First-principles data

Crystal, Symmetry, System, Functional, Strain normal to the (11-20) plane [%]
In2Al2PAs3, R3m, -1.6% biaxial strain in the (11-20) plane, r2SCAN meta-GGA, 1.735